| formula | space group | system | method | remark | result |
|---|---|---|---|---|---|
| BaCuSn | C2/m | - | r2SCAN | - | a-axis length 13.39 angstrom; b 4.413 angstrom; c 6.219 angstrom; crystal density 5.917 g/cm^3; mean nearest-neighbor separation 2.780 angstrom; angle β between the conventional lattice vectors a and c 102.5 deg |
| YS | - | (001) film, about 11 Å thick, with Mn for the outermost Y | HSE06 | doubtful: this k-mesh is coarse for a metal | electron work function 3.43 eV |
| rhombohedral Al3GaInSb5(11-20) surface | R3m | 6.6 Å film | r2SCAN | - | ionization potential 5.02 eV |
| CrTi3C2N2 | P4mm | B substituting for C (next to 1 Cr and 5 Ti), 1 in 8 | PBEsol+DMFT | - | maximum PM-phase persistent d-shell moment 2.405 μB; max. instantaneous d moment 2.789 μB |
| Rb$_{2}$Sr$_{4}$Bi$_{2}$O$_{9}$F | Cm | well-separated dopants | TPSSh | doubtful | calculated maximum bandgap in the neighbourhood of the Fermi energy 1.284 eV |
| Ta3Cr | P4/mmm | - | PBEsol | - | V/N 16.0 Å³/atom |
| SrMg6Al2 | P4/mmm | neutral N interstitial, 72-atom cell, from the pure elements | MS-B86bl | doubtful: it includes the strain energy of another functional's geometry | defect formation energy -0.65 eV |
| As$_{4}$S$_{3}$Te$_{3}$ | Cm | two-dimensional crystal, 2 ML | PET-OMAD-S+D3(BJ) (machine-learned potential) | - | cleavage energy 0.78 J/m^2 |
| CoPt$_{7}$ | Fm$\bar{3}$m | Mn replacing Co, site fraction 1/4 | HSE06 | - | mean density of states in a window of roughly ±0.4 eV centred on E$_{F}$ 0.581 states/eV per atom; spin polarization around the Fermi energy -26.78 %; M$_{tot}$ per cell 23.17 μB; largest local magnetic moment (spin contribution) 4.394 μB |
| BaSbAsO$_{6}$(11$\bar{2}$0) surface | P312 | d$_{slab}$ = 7.7 Å | BEEF-vdW | - | ionization potential 7.14 eV |
| Ru$_{3}$CuAl$_{4}$ | P4/mmm | - | r2SCAN | - | mean density of states in a window of roughly ±0.4 eV centred on E$_{F}$ 0.379 states/eV per atom |
| MnPdO4 | - | sheet | r2SCAN | - | a-axis length 2.935 angstrom; b 5.123 angstrom; vertical height h between the lowest and highest atoms 1.958 angstrom |
| Hf$_{3}$N$_{2}$O$_{3}$ | Cm | Se replacing N (site 1 of 4), site fraction 1/8 | HSE06 | - | calculated gap between the highest occupied and lowest unoccupied levels 1.271 eV; M$_{tot}$ per cell 1 μB; largest local magnetic moment (spin contribution) 0.167 μB |
| CrIr$_{3}$(0001) surface | P6$_{3}$/mmc | d$_{slab}$ = 6.4 Å | r2SCAN | doubtful | surface energy per unit area 2.58 J/m^2 |
| Hf$_{2}$WTiO$_{8}$ | Immm | - | HSE06 | - | largest local magnetic moment (spin contribution) 1.015 μB |
| ZrAg$_{2}$In(110) surface | P4mm | d$_{slab}$ = 9.0 Å | MS-PBEl | - | mean density of states in a window of roughly ±0.2 eV centred on E$_{F}$ 0.786 states/eV per atom |
| LaMnGe | P4/nmm | neutral Mn vacancy defect, 24-site supercell | PBEsol | - | mean radial displacement of the defect's first coordination shell (positive outward) -0.205 angstrom; largest displacement of a host atom 0.320 angstrom |
| MgCd$_{4}$O$_{5}$(100) surface | I$\bar{4}$ | d$_{slab}$ = 3.9 Å | r2SCAN | - | calculated direct band gap 1.125 eV |
| AuIn$_{2}$SnBi(11$\bar{2}$0) surface | P3m1 | d$_{slab}$ = 4.5 Å | r2SCAN+SOC | doubtful | electron work function 4.10 eV |
| orthorhombic LuFeO$_{3}$(001) surface | Pnma | d$_{slab}$ = 10.1 Å | r2SCAN | - | electron affinity (EA) 3.89 eV |
| CaPtAl | Pnma | (100) surface, 10.6 Å film | PBEsol | - | electron work function 4.14 eV |
| PtPdTe$_{2}$Se$_{2}$ | P2$_{1}$/c | - | HSE06 | - | calculated gap between the highest occupied and lowest unoccupied levels 0.000 eV |
| In$_{2}$BP$_{3}$ | I$\bar{4}$m2 | - | r2SCAN | - | V/N 20.4 Å³/atom |
| YRhPdZn(110) surface | F$\bar{4}$3m | d$_{slab}$ = 11.4 Å | r2SCAN | - | mean density of states in a window of roughly ±0.2 eV centred on E$_{F}$ 0.411 states/eV per atom |
| MgScPtAu | F-43m | (110) surface, 4.6 Å film | MS0 | doubtful | mean density of states in a window of roughly ±0.2 eV centred on E$_{F}$ 0.627 states/eV per atom |
| Pt3Al | I4/mcm | Pd substituting for Pt (site 1 of 2), 1 in 24 | PBEsol | - | substitution energy E$_{sub}$ 0.08 eV |
| Pt$_{3}$Ag$_{5}$(110) surface | P4/mmm | d$_{slab}$ = 5.9 Å | BLYP | doubtful: it includes the strain energy of another functional's geometry | surface energy per unit area 0.87 J/m^2 |
| WSSe | Pnma | two-dimensional crystal, 3 ML | HSE06+D3(BJ) | doubtful | CBM effective mass 0.54 mₑ |
| Ca$_{2}$CuO$_{2}$Cl$_{2}$(100) surface | I4/mmm | d$_{slab}$ = 3.8 Å | r2SCAN | doubtful | electron work function 5.28 eV |
| GaS | R$\bar{3}$m | Mo replacing S, site fraction 1/14 | PET-OMat-S (machine-learned potential) | doubtful: it includes the strain energy of another functional's geometry | substitution energy E$_{sub}$ 5.09 eV |
| Sr$_{2}$Al$_{3}$ | Cmcm | - | SG4 | - | V/N 28.2 Å³/atom |
| Hf3ZrTi2N6 | P1 | neutral Hf vacancy (site 2 of 3), 36-atom cell, from the pure elements | r2SCAN | - | defect formation energy 1.80 eV |